Computed values

Compound; Theory; Remark; Standard deviation over sites of the Fermi level, counted upwards from the conduction band minimum, at which the ion takes two electrons and parts into a neutral O vacancy and a distant ion (charge +1) [eV]
F_O in a-InGaZnO4 (cooling rate 3 K/ps); r2SCAN; "a learned potential made the glass; not checked against measurements; some of the neutral vacancies are shallow in r2SCAN, and may ionise in a larger cell"; 0.20
F on O's site in amorphous In-Ga-Zn oxide (In:Ga:Zn = 5:1:6); HSE06 (relaxed in HSE06); "a learned potential made the glass; not checked against measurements; some of the neutral vacancies are shallow in r2SCAN, and may ionise in a larger cell"; 0.27